* Mg₃SeTe₂ (Cc, no. 9): DFT-PBEsol lowest optical phonon at the zone centre (negative if imaginary) 39.62 cm⁻¹
* BaRh₂In (R3̄m, no. 166): DFT-PBEsol lowest optical phonon at the zone centre (negative if imaginary) 49.61 cm⁻¹
* Cd₂HgSSe₂ (I4̄m2, no. 119): Stillinger-Weber (force field) lowest optical phonon at the zone centre (negative if imaginary) 68.55 cm⁻¹
* Ba2SrTaO6 (C2/m): DFT-PBEsol lowest optical phonon at the zone centre (negative if imaginary) 58.59 cm⁻¹
* Fe₃Ni₄Ga (I4/mmm, no. 139): SevenNet-l3i5 (machine-learned potential) lowest optical phonon at the zone centre (negative if imaginary) 118.3 cm⁻¹
* Zr₂IrPtSi₂ (Pmn2₁, no. 31): MACE-MPA-0 (machine-learned potential) lowest optical phonon at the zone centre (negative if imaginary) 85.40 cm⁻¹
* Co₃AgCu₃ (R3m, no. 160): DFT-PBEsol lowest optical phonon at the zone centre (negative if imaginary) 46.15 cm⁻¹
* VGaO3 (Cmcm): DFT-PBEsol (remark: not the ground state) lowest optical phonon at the zone centre (negative if imaginary) 72.24 cm⁻¹
* Ti₂TaMo₂ (R3̄m, no. 166): DFT-PBEsol lowest optical phonon at the zone centre (negative if imaginary) 158.0 cm⁻¹
* Ti₂InS (R3m, no. 160): DFT-PBEsol lowest optical phonon at the zone centre (negative if imaginary) 90.38 cm⁻¹
* CrAlF₆ (R3̄, no. 148): SevenNet-0 (machine-learned potential) lowest optical phonon at the zone centre (negative if imaginary) 105.5 cm⁻¹
* Ni2In2Bi (P3m1): DFT-r2SCAN lowest optical phonon at the zone centre (negative if imaginary) 30.43 cm⁻¹
* Rb2NiCl5 (I4mm): DFT-PBEsol lowest optical phonon at the zone centre (negative if imaginary) 42.48 cm⁻¹
* Nb₃Ru₄Cu (I4/mmm, no. 139): PET-MAD-S 1.6 (machine-learned potential) lowest optical phonon at the zone centre (negative if imaginary) 112.0 cm⁻¹
* AuInTe₂ (P2₁, no. 4): PET-MAD-S 1.6+D3(BJ) (machine-learned potential) lowest optical phonon at the zone centre (negative if imaginary) 34.65 cm⁻¹
* IrCo₄Ni₂ (R3m, no. 160): MACE-MPA-0 (machine-learned potential) lowest optical phonon at the zone centre (negative if imaginary) 56.54 cm⁻¹
* MgSc₂Br₆ (C2/m, no. 12): rVV10 lowest optical phonon at the zone centre (negative if imaginary) 55.73 cm⁻¹
* Sc5PtAu4 (P4/mmm): PET-OMat-S (machine-learned potential) lowest optical phonon at the zone centre (negative if imaginary) 35.78 cm⁻¹
* Ca3Ag2Zn (Cmmm): DFT-PBEsol lowest optical phonon at the zone centre (negative if imaginary) 36.17 cm⁻¹
* CaMgAuIn (Cmc2₁, no. 36): PET-OMAD-S (machine-learned potential) lowest optical phonon at the zone centre (negative if imaginary) 62.17 cm⁻¹
* ScHfZnIn (P4mm, no. 99): DFT-PBEsol lowest optical phonon at the zone centre (negative if imaginary) 98.48 cm⁻¹
* Ni₂GaSi (P4/mmm, no. 123): MACE-MPA-0 (machine-learned potential) lowest optical phonon at the zone centre (negative if imaginary) 113.4 cm⁻¹
* MoCr₈ (I4/mmm, no. 139): DFT-PBEsol lowest optical phonon at the zone centre (negative if imaginary) 164.4 cm⁻¹
* FeIrB (Fdd2, no. 43): MACE-MPA-0 (machine-learned potential) lowest optical phonon at the zone centre (negative if imaginary) 81.49 cm⁻¹
* Mn2CoNi (I-4m2): DFT-r2SCAN (remark: doubtful: it relaxed to a cell whose proportions differ from the given one's by over 8%) lowest optical phonon at the zone centre (negative if imaginary) 152.9 cm⁻¹
* BaZnGe₃ (I4mm, no. 107): PET-OMat-S (machine-learned potential) lowest optical phonon at the zone centre (negative if imaginary) 79.53 cm⁻¹
* Mg2Pd4AuBi (R-3m): DFT-PBEsol lowest optical phonon at the zone centre (negative if imaginary) 43.58 cm⁻¹
* Hf2IrCo2 (P4/mbm): PET-OMat-S (machine-learned potential) lowest optical phonon at the zone centre (negative if imaginary) 57.05 cm⁻¹
* CoCuSn₄ (P4/mmm, no. 123): DFT-PBEsol lowest optical phonon at the zone centre (negative if imaginary) 64.55 cm⁻¹
* V₂Al₃ (P4₁32, no. 213): DFT-PBEsol lowest optical phonon at the zone centre (negative if imaginary) 113.6 cm⁻¹
* TiIr₂ (Cmmm, no. 65): DFT-PBEsol lowest optical phonon at the zone centre (negative if imaginary) 92.71 cm⁻¹
* In₃GaPSb₃ (Cm, no. 8): DFT-PBEsol lowest optical phonon at the zone centre (negative if imaginary) 31.49 cm⁻¹